First-principles data

[HSE06] (101) Mn₃Ni₂ surface in P4/mmm, thickness t = 10.8 Å (remark: doubtful: it includes the strain energy of another functional's geometry): surface formation energy = 1.61 J/m2
[MACE-MPA-0 (machine-learned potential)] Ti2PdNi2 in P4/mbm, (100) surface, 13.5 Å film: surface formation energy = 2.03 J/m2
[PBEsol] (110) MgCuP surface in F4̄3m, thickness t = 10.2 Å: surface formation energy = 0.84 J/m2
[r2SCAN] (110) Zn₃In surface in Cmcm, thickness t = 9.7 Å: surface formation energy = 0.65 J/m2
[HSE03] (112̄0) Sc₂Zr₃Zn₂ surface in R3m, thickness t = 11.9 Å (remark: doubtful: it includes the strain energy of another functional's geometry): surface formation energy = 1.55 J/m2
[MACE-MPA-0 (machine-learned potential)] (001) Rh₃Ni₂CuAl₆ surface in C2/m, thickness t = 18.7 Å: surface formation energy = 1.53 J/m2
[BLYP] Hf5N4 in I4/m, (100) surface, 14.2 Å film (remark: doubtful: it includes the strain energy of another functional's geometry): surface formation energy = 1.76 J/m2
[r2SCAN] Tl2ZrBr6 in C2/m, (110) surface, 11.9 Å film (remark: doubtful: the cells may differ in a second way, such as a distortion that only some of them made, so their differences needn't come from the stated change): surface formation energy = 0.05 J/m2
[HSE06] (100) Cs₂AgAuCl₂Br₄ surface in I4/mmm, thickness t = 11.3 Å: surface formation energy = 0.09 J/m2
[r2SCAN+SOC] MgTi4Rh5 in P4/mmm, (110) surface, 8.8 Å film (remark: doubtful: it includes the strain energy of another functional's geometry): surface formation energy = 1.68 J/m2
[r2SCAN] layered perovskite Sr2RuO4 in I4/mmm, (100) surface, 9.6 Å film: surface formation energy = 1.26 J/m2
[PBEsol] (101̄0) Mg₃IrGa₃Ge₂ surface in P6̄2m, thickness t = 11.8 Å: surface formation energy = 0.86 J/m2
[HSE06] (100) In₄AlP₄Sb surface in Imm2, thickness t = 8.4 Å: surface formation energy = 0.61 J/m2
[SevenNet-l3i5 (machine-learned potential)] (110) dimanganese arsenide surface in F4̄3m, thickness t = 7.7 Å: surface formation energy = 1.95 J/m2
[r2SCAN] (100) In₄SbTe₃ surface in I4/mmm, thickness t = 12.3 Å: surface formation energy = 0.24 J/m2
[SevenNet-0 (machine-learned potential)] Ba2CoN2 in I4/mmm, (001) surface, 19.0 Å film: surface formation energy = 0.18 J/m2
[r2SCAN] Ca2Pd6Si in R-3m, (0001) surface, 5.0 Å film: surface formation energy = 1.13 J/m2
[r2SCAN+D3(BJ)-ATM] KLaS2 in R-3m, (11-20) surface, 4.2 Å film: surface formation energy = 0.69 J/m2
[PBEsol] (100) SrAgZnSi₂ surface in I4̄m2, thickness t = 8.5 Å: surface formation energy = 1.08 J/m2
[MACE-MPA-0 (machine-learned potential)] (001) Hf₂TiO₆ surface in P4₂/mnm, thickness t = 4.7 Å: surface formation energy = 2.44 J/m2
[r2SCAN] (101̄1) Al₄HfZr₂C₆ surface in R3̄m, thickness t = 8.6 Å: surface formation energy = 2.79 J/m2
[r2SCAN] (101̄0) Hf₃RhAu₂Al₃ surface in P6̄2m, thickness t = 17.3 Å: surface formation energy = 2.05 J/m2
[PBEsol] (001) Cu₃Nb₂O₈ surface in P1̄, thickness t = 5.8 Å (remark: not the ground state; doubtful): surface formation energy = 0.61 J/m2
[r2SCAN] (001) NbRh₈ surface in I4/mmm, thickness t = 3.8 Å: surface formation energy = 2.66 J/m2